- ordered IrAl₀.₅Ga₀.₅ (Fm-3m): HSE06 computed bandgap 0.00 eV
- Pt₄Ag₃Sn (I4/mmm), (110) plane strained biaxially by -2.4%: r²SCAN relative change in the (110) interplanar spacing 3.121 %
- AsS (F-43m): r²SCAN+D3(BJ) mean density of states in a window of roughly ±0.2 eV centred on EF 0.601 states/eV per atom, average electron speed at the Fermi level 7.307 10⁵ m/s, ΔE relative to C2/c 774.4 meV per atom
- PbGe2SeTe2 (I4/mmm): r²SCAN ρ_calc 6.847 g/cm^3, mean distance to the closest neighbouring atom 2.947 Å, lattice parameter along the a axis 4.277 Å, unit cell dimension c 18.21 Å, average of the 6 shortest interatomic distances from the Pb site 3.079 Å